Computed values

r²SCAN+rVV10 run on C12H8O4 [C2/c] finished: distance to the next valence band = 0.43 eV
r²SCAN+rVV10 run on Ra1 Rb1 S4 V1 [P2_1/m] finished: distance to the next valence band = 0.04 eV
r²SCAN+rVV10 run on At3 Fr2 K1 [P-3m1] finished: distance to the next valence band = 0.00 eV
r²SCAN run on Na4 Pm3 S8 Y1 [R-3m] finished: distance to the next valence band = 0.00 eV
r²SCAN run on gallium phosphate [Cc] finished: distance to the next valence band = 0.00 eV
r²SCAN run on Na1 O14 Sb2 Sm3 Ti2 [C2/m] finished: distance to the next valence band = 0.00 eV
r²SCAN run on Li1 Na1 S1 [P4/nmm] finished: distance to the next valence band = 0.00 eV
r²SCAN+rVV10 run on Br6 Cs1 Pr1 Sr1 [P-31c] finished: distance to the next valence band = 0.00 eV
r²SCAN run on Ca1 F6 Ga1 Rb1 [Imma] finished: distance to the next valence band = 0.00 eV
r²SCAN run on silica [Ama2] finished: distance to the next valence band = 0.01 eV
r²SCAN run on LaCl2F [C2/c] finished: distance to the next valence band = 0.04 eV
r²SCAN+rVV10 run on Ac1 Rb2 S4 Sc1 [P2/m] finished: distance to the next valence band = 0.06 eV
r²SCAN+rVV10 run on C8H8N2OS [P-1] finished: distance to the next valence band = 0.22 eV
r²SCAN+rVV10 run on Br2 H1 Sc1 [P6_3/mmc] finished: distance to the next valence band = 0.42 eV
r²SCAN run on LaY2N3 [C2/m] finished: distance to the next valence band = 0.00 eV
r²SCAN run on praseodymium oxyselenide [P-3m1] finished: distance to the next valence band = 0.00 eV
r²SCAN run on Al1 Li5 O8 Si2 [C2] finished: distance to the next valence band = 0.15 eV
r²SCAN+rVV10 run on C14H18O3 [P21] finished: distance to the next valence band = 0.00 eV
r²SCAN run on Dy1 N4 Y3 [Pm-3m] finished: distance to the next valence band = 0.00 eV
r²SCAN+rVV10 run on yttrium(III) telluride [Fddd] finished: distance to the next valence band = 0.00 eV
r²SCAN run on As1 K3 Mg2 O6 [C2/m] finished: distance to the next valence band = 0.01 eV
r²SCAN run on Cs2I3O8(IO3) [P63] finished: distance to the next valence band = 0.00 eV
r²SCAN run on palladium diarsenide [C2/c] finished: distance to the next valence band = 0.38 eV
r²SCAN run on Cs2 F6 Nd1 Rb1 [P2_1/c] finished: distance to the next valence band = 0.00 eV
r²SCAN run on Ba1 H6 Ir1 Na1 [F-43m] finished: distance to the next valence band = 0.00 eV
r²SCAN+rVV10 run on Cl3 Cs2 F1 Pb1 [Immm] finished: distance to the next valence band = 1.85 eV
r²SCAN run on Bi1 In1 O6 Sr2 [Pn-3] finished: distance to the next valence band = 0.00 eV
r²SCAN+rVV10 run on Br6 La1 Li1 Rb2 [P2_1/c] finished: distance to the next valence band = 0.00 eV
r²SCAN+rVV10 run on C8H8HgN4S2 [Fdd2] finished: distance to the next valence band = 0.00 eV
r²SCAN run on Cr2 Cs3 O8 Rb1 [P-3m1] finished: distance to the next valence band = 0.00 eV
r²SCAN+rVV10 run on Cl6 In1 Tl5 [C2/m] finished: distance to the next valence band = 0.64 eV
r²SCAN run on Rb3PdH5 [P4/mbm] finished: distance to the next valence band = 0.44 eV